Calculated properties

At the ωB97M-V/SMD//B3LYP-D4 with no outer waters level, aqueous [Cu(C4H2O4)(H2O)2]⁻ (T-shaped, singlet, ligand bound by 1 carboxyl O; ligand, in any protonation state: maleate) shows a Wiberg bond index between Cu and the carboxyl O of the ligand of 0.22, a smallest WBI between Cu and a coordinated water molecule of 0.06 and a maximum Cu–OH₂ Wiberg bond index of 0.17.